When a (10-10)-oriented surface of Al2Rh in P-62m, #189 (6.1 Å film) is calculated with r2SCAN+SOC, the surface energy γ is 1.81 J/m².

When GdKS2 in R-3m, #166 is calculated with PBEsol+SOC, the largest on-site spin moment is 6.735 μ_B and the maximum absolute m_orb over all atomic sites is 0.031 μ_B.

When a neutral Ni interstitial in KNiRhCl6 in P312 (27-atom cell, from the pure elements) is calculated with PBEsol, the E_f is 1.88 eV.

We ran HSE06 on zirconia in Pca21, #29 and found that its computed largest energy gap near the Fermi level is 5.498 eV and its computed occupied-unoccupied gap is 5.498 eV. As measured, ZrO2 (phase not stated) has a band gap of 5.8 eV.

When a (001) slab of NbTa4C5 (about 9 Å thick) is calculated with BEEF-vdW, the work function Φ is 3.71 eV.

When Nb2Ta3Al in R-3m is calculated with r2SCAN, the ΔEf is 0.03 eV atom⁻¹.

We ran HSE06 on a (101)-oriented surface of TaMoVO6 in P-421m, #113 (8.3 Å film) and found that its IP is 5.25 eV.

We ran r2SCAN on a V(Pt)^{×} center in PtZr2Ge2 in P4/mbm, #127 (30-atom cell) and found that its mean radial displacement of the defect's first coordination shell (positive outward) is -0.107 Å and its maximum displacement of a host atom from its unrelaxed position is 0.108 Å.

We ran optB86b-vdW on a Sb(Si) center in HfGeSiN4 in I212121, #24 (1 in 4) (remark: doubtful: it includes the strain energy of another functional's geometry) and found that its energy of substitution is 5.74 eV.

When Al8Si in I4/mmm, #139 is calculated with r2SCAN+rVV10 (remark: doubtful), the density of states within about 0.2 eV of the Fermi energy is 0.385 states/eV per atom.

When a V(In)^{×} center (4-fold site) in Ga4In7Sr3 in P-1, #2 (28-atom cell) is calculated with r2SCAN+rVV10, the density of states within about 0.4 eV of the Fermi energy is 0.349 states/eV per atom.

We ran PBEsol on Nb substituting for Ta (next to 5 As, 3 P and 3 Ta) in Ta3MoAs4P4 in Cm (1 in 9) and found that its energy of substitution is -0.15 eV.

We ran PBEsol on a (100) slab of InAg5Au4 (about 7 Å thick (on the ordered crystal's own axes), with Li for the outermost Ag) and found that its work function Φ is 3.70 eV.

When a B(C) center (site 1 of 3) in SnSi5C3Ge3 in Pmm2, #25 (1 in 12) is calculated with r2SCAN, the density of states within about 0.4 eV of the Fermi energy is 0.096 states/eV per atom.

We ran HSE06 on a Hg(Ag) center in AgCs4I3 in Cmmm, #65 (1 in 4) and found that its cell length a is 11.06 Å, its cell length b is 15.62 Å, its unit-cell edge length c is 5.570 Å, its average nearest-neighbor distance at the 6-coordinate dopant site is 4.024 Å and its ΔV_atom/V_atom is 0.483 %.

We ran HSE12s on a (100)-oriented surface of Na2RbSbO4 in I-42m, #121 (11.9 Å film) and found that its conduction band minimum below the vacuum level is 3.15 eV.

When a freestanding sheet of Zr2HfS3Se3 in R3, #146 (2 layers) is calculated with HSE06+D3 (remark: doubtful), the IP is 6.45 eV.

We ran r2SCAN+D3(BJ)-ATM on a Cd(In) center in InPd2Ti2Sb in Fdd2, #43 (1 in 4) (remark: doubtful: it includes the strain energy of another functional's geometry) and found that its energy of substitution is 1.22 eV.

We ran r2SCAN+SOC on Al3ZnSc3Si2 in P-62m, #189 and found that its density of states within about 0.4 eV of the Fermi energy is 0.445 states/eV per atom.

When a Bi(Ti) center (site 2 of 2) in Ni3Ti-type Pt3Ti (1 in 12) is calculated with optB88-vdW, the density of states within about 0.4 eV of the Fermi energy is 0.613 states/eV per atom.

We ran rVV10 on Te3Se4 in C2/m and found that its density of states within about 0.4 eV of the Fermi energy is 0.269 states/eV per atom.

We ran r2SCAN on the (110) surface of TaPt in P4/mmm (17.8 Å film) and found that its density of states within about 0.2 eV of the Fermi energy is 0.632 states/eV per atom.

We ran HSE06 on Cd5Zn3Hg2S4Se6 in Cm, #8 (remark: doubtful: it includes the strain energy of another functional's geometry) and found that its energy of mixing ΔE_mix (reference states: HgZn4S2Se3 and HgCd4S2Se3, both in space group R3m) is 8.539 meV/atom.

When a (001)-oriented surface of AgBa2O4 in I4/mmm, #139 (12.9 Å film) is calculated with MS-PBEl, the computed energy band gap is 0.00 eV.